Simulation summary

Crystal & Symmetry & Case & Functional & Refractive index at 589 nm (for photon energies below the direct gap) & Δn at 589 nm (for hν < direct Eg) \\
\hline
Al1 F1 O3 Sr2 & P4/nmm & gap: HSE06, wavelength: 589, thickness: 500 & r²SCAN with independent particles and HSE06's gap, at 589 nm & 1.75 & 0.019 \\
Ba2 Cd1 S3 & Pnma & gap: G0W0, wavelength: 589, thickness: 500 & r²SCAN with independent particles and G0W0's gap, at 589 nm & 2.25 & 0.034 \\
C14H12O3N4 & P2_1 & gap: HSE06, wavelength: 589, thickness: 500 & r²SCAN+D4 with independent particles and HSE06's gap, at 589 nm & 2.11 & 0.844 \\
wolframite-type MgWO4 & P2/c & gap: HSE06, wavelength: 589, thickness: 500 & r²SCAN+U with independent particles and HSE06's gap, at 589 nm & 2.14 & 0.111 \\
Ba2 Br2 F1 H1 & P4/nmm & gap: HSE06, wavelength: 589, thickness: 500 & r²SCAN with independent particles and HSE06's gap, at 589 nm & 1.86 & 0.010 \\
B2 Li2 Se5 & Cmcm & gap: HSE06, wavelength: 589, thickness: 500 & r²SCAN with independent particles and HSE06's gap, at 589 nm & 2.42 & 0.572 \\
Fe1 Mg3 O4 & C2/m & gap: HSE06, wavelength: 589, thickness: 500 & r²SCAN+U with independent particles and HSE06's gap, at 589 nm & 1.85 & 0.017 \\
La2O2Te & I4/mmm & gap: HSE06, wavelength: 589, thickness: 500 & r²SCAN with independent particles and HSE06's gap, at 589 nm & 2.61 & 0.201 \\
K2 Te2 Zn1 & Ibam & gap: G0W0, wavelength: 589, thickness: 500 & r²SCAN+rVV10 with independent particles and G0W0's gap, at 589 nm & 2.20 & 0.117 \\